Computed values

Within r²SCAN+rVV10 with HSE06 band edges, beryllium oxide (10-10) covered by Co₂MnGa(100) (remark: this method failed a lab check: a barrier's change between two metals on one substrate) is found to have an E_c − E_F at the interface of 4.91 eV and an E_F − E_v at the interface of 4.68 eV. Within r²SCAN+rVV10 with HSE06 band edges, monolayer SnSe on Sc(10-10) (remark: the sheet didn't stay whole; this method failed a lab check: a barrier's change between two contacts, against spectra) is found to have an E_c − E_F at the interface of 0.700 eV and an E_F − E_v at the interface of 0.846 eV. monolayer antimonene on Pd(111) was studied in r²SCAN+rVV10 with HSE06 band edges (remark: the sheet didn't stay whole; this method failed a lab check: a barrier's change between two contacts, against spectra), where its E_c − E_F at the interface equals 1.01 eV and its E_F − E_v at the interface equals 0.461 eV. Within r²SCAN+rVV10 with HSE06 band edges, indium nitride (10-10) covered by palladium(100), lattice match 3 (remark: this method failed a lab check: a barrier's change between two metals on one substrate) is found to have an E_c − E_F at the interface of -0.434 eV and an E_F − E_v at the interface of 1.12 eV. Within r²SCAN+rVV10 with HSE06 band edges, aluminum tantalate (010) covered by nickel disilicide (111) (remark: this method failed a lab check: a barrier's change between two metals on one substrate) is found to have an E_c − E_F at the interface of 0.305 eV and an E_F − E_v at the interface of 4.68 eV. Within r²SCAN+rVV10 with HSE06 band edges, Fm-3m Rh(111) on Ia-3 Sc2O3(100) (remark: this method failed a lab check: a barrier's change between two metals on one substrate) is found to have an E_c − E_F at the interface of 2.32 eV and an E_F − E_v at the interface of 3.37 eV. bismuth indate (100) covered by aluminum(100) was studied in r²SCAN+rVV10 with HSE06 band edges (remark: this method failed a lab check: a barrier's change between two metals on one substrate), where its E_c − E_F at the interface equals 1.08 eV and its E_F − E_v at the interface equals 2.76 eV. the zinc/InAlAs₂(110) interface was studied in r²SCAN with HSE06 band edges (remark: this method failed a lab check: a barrier's change between two contacts on one III–V crystal; this method failed a lab check: a barrier's change between two nitrides or other such compounds on Si or Ge), where its E_c − E_F at the interface equals 0.639 eV and its E_F − E_v at the interface equals 0.721 eV. Within r²SCAN+rVV10 with HSE06 band edges, cadmium tin phosphide (110) covered by palladium(110) (remark: this method failed a lab check: a barrier's change between two metals on one substrate) is found to have an E_c − E_F at the interface of 0.534 eV and an E_F − E_v at the interface of 0.665 eV. Within r²SCAN+rVV10 with HSE06 band edges, Cmcm ZrGe2(001) on I-42d AgAlTe2(101) (remark: this method failed a lab check: a barrier's change between two metals on one substrate) is found to have an E_c − E_F at the interface of 0.831 eV and an E_F − E_v at the interface of 1.13 eV. Within r²SCAN+rVV10 with HSE06 band edges, cubic cadmium selenide (100) covered by titanium trialuminide (001) (remark: this method failed a lab check: a barrier's change between two metals on one substrate) is found to have an E_c − E_F at the interface of -0.484 eV and an E_F − E_v at the interface of 1.87 eV. barium metasilicate (001) covered by niobium diboride (10-11) was studied in r²SCAN+rVV10 with HSE06 band edges (remark: this method failed a lab check: a barrier's change between two metals on one substrate), where its E_c − E_F at the interface equals 1.55 eV and its E_F − E_v at the interface equals 4.91 eV. germanium selenide (100) covered by NbRu(101) was studied in r²SCAN+rVV10 with HSE06 band edges (remark: this method failed a lab check: a barrier's change between two metals on one substrate), where its E_c − E_F at the interface equals 0.485 eV and its E_F − E_v at the interface equals 0.847 eV. Within r²SCAN+rVV10 with HSE06 band edges, silica(101) (P4₁2₁2) covered by rhodium(111) (remark: this method failed a lab check: a barrier's change between two metals on one substrate) is found to have an E_c − E_F at the interface of 3.63 eV and an E_F − E_v at the interface of 3.92 eV. the zirconium nitride (100)/single-layer tungsten diselenide junction was studied in r²SCAN+rVV10 with HSE06 band edges (remark: this method failed a lab check: a barrier's change between two contacts, against spectra), where its E_c − E_F at the interface equals 0.238 eV and its E_F − E_v at the interface equals 1.51 eV. Within r²SCAN+rVV10 with HSE06 band edges, yttrium nitride (100) covered by Nb₂Se₃(10-1) (remark: this method failed a lab check: a barrier's change between two metals on one substrate) is found to have an E_c − E_F at the interface of 0.637 eV and an E_F − E_v at the interface of 0.427 eV. Within r²SCAN+rVV10 with HSE06 band edges, the chromium(110)/single-layer indium monoselenide junction (remark: the sheet didn't stay whole; this method failed a lab check: a barrier's change between two contacts, against spectra) is found to have an E_c − E_F at the interface of 0.807 eV and an E_F − E_v at the interface of 1.60 eV. Within r²SCAN with HSE06 band edges, the silver/AlGaAs₂(001) interface (remark: this method failed a lab check: a barrier's change between two contacts on one III–V crystal; this method failed a lab check: a barrier's change between two nitrides or other such compounds on Si or Ge) is found to have an E_c − E_F at the interface of 1.14 eV and an E_F − E_v at the interface of 0.599 eV. Within r²SCAN+rVV10 with HSE06 band edges, AlGaAs₂(001) [zincblende (100)] covered by CoPt(001) (remark: this method failed a lab check: a barrier's change between two metals on one substrate) is found to have an E_c − E_F at the interface of 0.970 eV and an E_F − E_v at the interface of 0.780 eV. Within r²SCAN+rVV10 with HSE06 band edges, the cadmium(0001)/single-layer tungsten disulfide junction (remark: this method failed a lab check: a barrier's change between two contacts, against spectra) is found to have an E_c − E_F at the interface of 0.307 eV and an E_F − E_v at the interface of 1.76 eV. silver aluminum selenide (103) covered by tungsten diboride (0001) was studied in r²SCAN+rVV10 with HSE06 band edges (remark: this method failed a lab check: a barrier's change between two metals on one substrate), where its E_c − E_F at the interface equals 0.875 eV and its E_F − E_v at the interface equals 1.44 eV. Within r²SCAN+rVV10 with HSE06 band edges, the niobium(100)/single-layer germanium selenide junction (remark: the sheet didn't stay whole; this method failed a lab check: a barrier's change between two contacts, against spectra) is found to have an E_c − E_F at the interface of 0.980 eV and an E_F − E_v at the interface of 0.890 eV. Within r²SCAN with HSE06 band edges, CaGe on Ge(001) is found to have an E_c − E_F at the interface of 0.469 eV and an E_F − E_v at the interface of 0.183 eV. I41/amd Mo2N(001) on C2/m Ga2O3(100) was studied in r²SCAN+rVV10 with HSE06 band edges (remark: this method failed a lab check: a barrier's change between two metals on one substrate), where its E_c − E_F at the interface equals -0.0497 eV and its E_F − E_v at the interface equals 4.22 eV.